Calculated properties

At the DFT-PBE level, tantalum niobium nitride (TaNbN2) [Ama2] (+0.8% (100) biaxial strain) shows a calculated band gap of 0.00 eV.
At the MACE-MPA-0 (machine-learned potential) level, Hf3ZrC2N2 [P4mm] shows a volume of 12.2 A^3/atom.